Calculated properties

[transition-state theory on rev-vdW-DF2//r²SCAN+rVV10] bare TiN(100), reaction [C6H6N]* + GaMe3 → Me* + [C6H6N]GaMe2 (GaMe3 = trimethylgallium) at a full inhibitor layer of aniline (bound by aniline → C6H6N* + ½ H2; 4.5 per nm²), less one molecule per cell,, 1.78 nm² cell, gas at 10 Pa (remark: not checked against measurements; with estimated vibrations): activation energy for reaction out of the adsorbed state from the Arrhenius equation at 250 °C = 0.93 eV, log10 k_fwd (k_fwd in s⁻¹, adsorbed reactant) at 250 °C = 1.6, log10 of the reverse rate constant in s⁻¹ at 250 °C = 12.3, Arrhenius activation energy for desorption of the gaseous product at 250 °C = 1.07 eV, log10 of the desorption rate constant of the gaseous product in s⁻¹ at 250 °C = 9.5, log10 of the reactive sticking coefficient at 250 °C = -11.9
[r²SCAN+rVV10] aminated m-HfO2(001) with 3.8 bridging NH2/nm² and 3.8 bridging OH/nm², reaction N-H* + MoCl5 → N-MoCl4* + HCl, 1.06 nm² cell (remark: not checked against measurements; other bonds change too; the slab has a lower form): reaction energy from the separated reactants to the adsorbed products = -2.40 eV, energy of the separated products relative to the separated reactants = -1.80 eV, gaseous product desorption energy = 0.60 eV
[ωB97M-V//r²SCAN+rVV10] methylated amorphous SiO2 (a model of SiOCH), with 2.8 Si-CH3 and 1.4 OH per nm², carrying the product of O-H* + Mo(NMe2)4 → O-Mo(NMe2)3* + HNMe2, reaction Mo(NMe2)3* + H2 → MoH(NMe2)2* + HNMe2, 1.45 nm² cell (remark: not checked against measurements; a bond of the adsorbed molecule is much longer than in the gas; one patch of a glass that a learned potential made; the reference surface isn't in its lowest form; the reference surface relaxed to a lower form; the slab may have a lower form): barrier height measured from the adsorbed state = 0.95 eV
[transition-state theory on optB88-vdW//r²SCAN+rVV10] bare (0001) face of ruthenium, bis(cyclopentadienyl)cobalt adsorbed on a full inhibitor layer of butanethiol (bound by BuSH → C4H9S* + ½ H2; 5.7 per nm²), 1.57 nm² cell (remark: not checked against measurements; with estimated vibrations): Arrhenius activation energy for molecular desorption (250 °C) = 0.64 eV, log10 of the first-order rate constant for molecular desorption in s⁻¹ at 150 °C = 8.8, log10 of the first-order rate constant for molecular desorption in s⁻¹ at 250 °C = 10.3, log10 of the first-order rate constant for molecular desorption in s⁻¹ at 350 °C = 11.3
[rev-vdW-DF2//r²SCAN+rVV10] bare (110) face of tungsten, reaction [C4H9S]* + Mo(NMe2)4 → NMe2* + [C4H9S]Mo(NMe2)3 (Mo(NMe2)4 = tetrakis(dimethylamido)molybdenum) at a full inhibitor layer of butanethiol (bound by BuSH → C4H9S* + ½ H2; 6.1 per nm²), less one molecule per cell,, 1.48 nm² cell (remark: not checked against measurements; from a constrained structure, not a true saddle; the reference layer relaxed to a lower form): TS energy relative to separated reactants = 5.36 eV, barrier height measured from the adsorbed state = 5.86 eV
[r²SCAN+rVV10] bare (100) face of copper, reaction Hf(NMe2)4 → Hf(NMe2)3* + NMe2* (Hf(NMe2)4 = tetrakis(dimethylamido)hafnium) at a full inhibitor layer of aniline (bound by aniline → C6H6N* + ½ H2; 3.9 per nm²), less one molecule per cell,, 1.01 nm² cell: Bader charge of the reacting Hf atom at the transition state = 2.42 e, Bader charge of the reacting N atom at the transition state = -1.18 e